## Ca$_{2}$Rh$_{3}$ZnAs$_{4}$ (P$\bar{4}$m2)
r2SCAN results
bare plasma frequency ω$_{pl}$: 4.08 eV
v$_{F}$,rms: 4.68 ×10⁵ m/s
product of electrical resistivity ρ and carrier mean free path λ: 15.2 ×10⁻¹⁶ Ω m²
lowest plasma frequency ω$_{p}$: 2.41 eV
maximum plasma frequency: 4.70 eV
resistivity × MFP along the best axis: 11.7 ×10⁻¹⁶ Ω m²

## Hf$_{5}$Ir$_{3}$ (P6$_{3}$/mcm)
r2SCAN results
bare plasma frequency ω$_{pl}$: 2.29 eV
v$_{F}$,rms: 2.11 ×10⁵ m/s
product of electrical resistivity ρ and carrier mean free path λ: 22.5 ×10⁻¹⁶ Ω m²
lowest plasma frequency ω$_{p}$: 1.85 eV
maximum plasma frequency: 2.97 eV
resistivity × MFP along the best axis: 15.3 ×10⁻¹⁶ Ω m²

## Cr$_{2}$Mn$_{4}$Ga$_{3}$N$_{3}$ (C2/c)
r2SCAN results
bare plasma frequency ω$_{pl}$: 1.92 eV
v$_{F}$,rms: 2.32 ×10⁵ m/s
product of electrical resistivity ρ and carrier mean free path λ: 34.2 ×10⁻¹⁶ Ω m²
lowest plasma frequency ω$_{p}$: 1.44 eV
maximum plasma frequency: 2.23 eV
resistivity × MFP along the best axis: 26.8 ×10⁻¹⁶ Ω m²

## ScPd$_{4}$Au$_{3}$ (I4/mmm)
r2SCAN results
bare plasma frequency ω$_{pl}$: 3.63 eV
v$_{F}$,rms: 5.69 ×10⁵ m/s
product of electrical resistivity ρ and carrier mean free path λ: 25.0 ×10⁻¹⁶ Ω m²
lowest plasma frequency ω$_{p}$: 3.52 eV
maximum plasma frequency: 3.84 eV
resistivity × MFP along the best axis: 24.8 ×10⁻¹⁶ Ω m²

## YSi (Pnma)
r2SCAN results
bare plasma frequency ω$_{pl}$: 3.62 eV
v$_{F}$,rms: 4.92 ×10⁵ m/s
product of electrical resistivity ρ and carrier mean free path λ: 18.9 ×10⁻¹⁶ Ω m²
lowest plasma frequency ω$_{p}$: 2.33 eV
maximum plasma frequency: 5.17 eV
resistivity × MFP along the best axis: 9.44 ×10⁻¹⁶ Ω m²

## Sc3Ni2 (R-3)
r2SCAN results
bare plasma frequency ω$_{pl}$: 1.74 eV
v$_{F}$,rms: 1.28 ×10⁵ m/s
product of electrical resistivity ρ and carrier mean free path λ: 22.7 ×10⁻¹⁶ Ω m²
lowest plasma frequency ω$_{p}$: 1.61 eV
maximum plasma frequency: 1.98 eV
resistivity × MFP along the best axis: 17.8 ×10⁻¹⁶ Ω m²

## Mg$_{5}$AgAl (C2/c)
r2SCAN results
bare plasma frequency ω$_{pl}$: 4.94 eV
v$_{F}$,rms: 7.32 ×10⁵ m/s
product of electrical resistivity ρ and carrier mean free path λ: 16.2 ×10⁻¹⁶ Ω m²
lowest plasma frequency ω$_{p}$: 4.71 eV
maximum plasma frequency: 5.07 eV
resistivity × MFP along the best axis: 15.4 ×10⁻¹⁶ Ω m²

## Hf$_{2}$VAl$_{3}$ (P6$_{3}$/mmc)
r2SCAN results
bare plasma frequency ω$_{pl}$: 1.67 eV
v$_{F}$,rms: 2.74 ×10⁵ m/s
product of electrical resistivity ρ and carrier mean free path λ: 65.9 ×10⁻¹⁶ Ω m²
lowest plasma frequency ω$_{p}$: 1.56 eV
maximum plasma frequency: 1.87 eV
resistivity × MFP along the best axis: 50.2 ×10⁻¹⁶ Ω m²

## LaAu3Ga2 (C2/m)
r2SCAN results
bare plasma frequency ω$_{pl}$: 3.99 eV
v$_{F}$,rms: 5.04 ×10⁵ m/s
product of electrical resistivity ρ and carrier mean free path λ: 17.0 ×10⁻¹⁶ Ω m²
lowest plasma frequency ω$_{p}$: 3.21 eV
maximum plasma frequency: 4.79 eV
resistivity × MFP along the best axis: 12.4 ×10⁻¹⁶ Ω m²

## TiMo$_{7}$ (P4/mmm)
r2SCAN results
bare plasma frequency ω$_{pl}$: 6.67 eV
v$_{F}$,rms: 7.36 ×10⁵ m/s
product of electrical resistivity ρ and carrier mean free path λ: 8.82 ×10⁻¹⁶ Ω m²
lowest plasma frequency ω$_{p}$: 6.64 eV
maximum plasma frequency: 6.69 eV
resistivity × MFP along the best axis: 8.71 ×10⁻¹⁶ Ω m²

## TiMoSi4 (C2/m)
r2SCAN results
bare plasma frequency ω$_{pl}$: 4.78 eV
v$_{F}$,rms: 6.39 ×10⁵ m/s
product of electrical resistivity ρ and carrier mean free path λ: 14.3 ×10⁻¹⁶ Ω m²
lowest plasma frequency ω$_{p}$: 3.78 eV
maximum plasma frequency: 5.63 eV
resistivity × MFP along the best axis: 10.8 ×10⁻¹⁶ Ω m²

## CuNi$_{2}$S$_{4}$ (Cmmm)
r2SCAN results
bare plasma frequency ω$_{pl}$: 1.59 eV
v$_{F}$,rms: 2.36 ×10⁵ m/s
product of electrical resistivity ρ and carrier mean free path λ: 48.8 ×10⁻¹⁶ Ω m²
lowest plasma frequency ω$_{p}$: 1.33 eV
maximum plasma frequency: 1.85 eV
resistivity × MFP along the best axis: 37.8 ×10⁻¹⁶ Ω m²